Calculated properties

formula; space group; case; experiment; functional; remark; result
IrAuZn₂Ge₂; R3m, no. 160; -; -; GGA-PBEsol; -; "crystallographic density Dx 10.46 g/cm3; mean nearest-neighbor separation 2.529 Å; cell parameter a 4.194 Å; unit cell dimension c 20.81 Å; mean distance between the iridium site and the 8 closest atoms 2.534 Å"
LiInTe₂; R3m, no. 160; +2% biaxial strain in the (0001) plane, other dimensions held; -; optB88-vdW; doubtful: it includes the strain energy of another functional's geometry; energy relative to the unstrained structure -3.704 meV atom⁻¹
TaC; P6₃/mmc, no. 194; -; -; SCAN; -; electronic DOS in a window of about ±0.2 eV centered on the Fermi energy 0.393 states/eV per atom
ScAg₂Mg; Fm3̄m, no. 225; -3.6% biaxial strain in the (110) plane, other dimensions held; -; GGA-PBEsol; -; "electronic DOS in a window of about ±0.2 eV centered on the Fermi energy 0.615 states/eV per atom; mean Fermi velocity ⟨vF⟩ 5.367 10⁵ m/s; energy relative to the unstrained structure 33.76 meV atom⁻¹; average in-plane stress (tensile positive) -8.866 GPa"
ordered W₀.₇₅Mo₀.₂₅Se₂; Imm2, no. 44; -0.8% biaxial strain in the (010) plane; -; MACE-MPA-0+D3(BJ) (machine-learned potential); -; "energy relative to the unstrained structure 1.823 meV atom⁻¹; average in-plane stress (tensile positive) -1.792 GPa"
ordered Mg₀.₂₅Zn₀.₇₅O; Cm, no. 8; -; -; r²SCAN; -; atomic volume 11.8 Å³/atom
PdNi₃Si₄; Pm, no. 6; +1% uniaxial strain along [100]; -; GGA-PBE; -; "maximum distance from Ni to its first-shell neighbors 2.798 Å; mean transverse normal strain -0.307 %"
ordered Sn₀.₁₂₅Si₀.₃₇₅Ge₀.₅; Amm2, no. 38; -2% biaxial strain in the (010) plane; -; DFT-LDA; -; calculated Eg 0.00 eV
Ga7N3As3P; R3m; -; -; DFT-LDA; -; heat of formation -0.22 eV/atom
Cd3SSeTe; P3m1; -; -; PET-OMat-S (machine-learned potential); without LO-TO splitting; highest Γ-point phonon frequency 249 cm⁻¹
ordered Sc₀.₅Al₀.₅N; P3m1, no. 156; -1.2% uniaxial strain along [11-20]; -; GW (G0W0 from PBEsol); -; calculated Eg 4.28 eV
InLiO; C2/m, no. 12; at 2 GPa; -; GGA-PBE; -; atomic volume 16.3 Å³/atom
Al₃As₂Sb; I4̄m2, no. 119; -; -; AM05; -; "direction-averaged hole mass mh (harmonic mean) 0.208 m0; G_Hill 35.43 GPa; polycrystalline Young's modulus (Hill) 89.59 GPa; c11 118.1 GPa; c12 25.88 GPa"
NiAg; P6̄m2, no. 187; -; -; WC; doubtful: it includes the strain energy of another functional's geometry; heat of formation 0.31 eV/atom
SnSi₅; P2₁/m, no. 11; -2% biaxial strain in the (001) plane; -; r²SCAN; -; atomic volume 21.6 Å³/atom
Cd₆Se₅Te; Cm, no. 8; -; -; PET-MAD-S 1.6 (machine-learned potential); -; incompressibility 45 GPa
ordered InCl₀.₅Br₀.₅; Amm2, no. 38; -; -; GGA-PBEsol; -; direction-averaged hole mass mh (harmonic mean) 0.263 m0
CuZn4; C2/m; +1% uniaxial strain along [100]; -; GGA-PBE; -; "cell parameter a 16.81 Å; lattice constant b 2.732 Å; unit cell dimension c 6.412 Å; crystallographic density Dx 7.661 g/cm3; mean nearest-neighbor separation 2.617 Å; minimum first-shell distance around Cu 2.591 Å"
ZnS; P63mc; started as P63mc (form 1); ZnS (sphalerite, F-43m): formation enthalpy = -205.98 kJ/mol (298.15 K); PET-OMAD-S (machine-learned potential); -; heat of formation -0.83 eV/atom
TiNbN₂; P2/m, no. 10; -; -; GGA-PBEsol; -; electronic DOS in a window of about ±0.4 eV centered on the Fermi energy 0.431 states/eV per atom
cubic Na₃SbSe₄; -; -; -; GGA-PBEsol; -; min. optical phonon freq. at Γ (imag. as negative) 60.51 cm⁻¹
V₃PdCd₈; P4/mmm, no. 123; -; -; MACE-MPA-0 (machine-learned potential); not the ground state; c44 38.06 GPa
Ga3N2P; P3m1; +1.2% biaxial strain in the (0001) plane; -; r²SCAN; -; atomic volume 14.3 Å³/atom
Hf₂ZrSSe₅; P3m1, no. 156; -; -; rev-vdW-DF2; doubtful: the gap is so narrow that the bands may be inverted; conduction-band effective mass 0.50 m0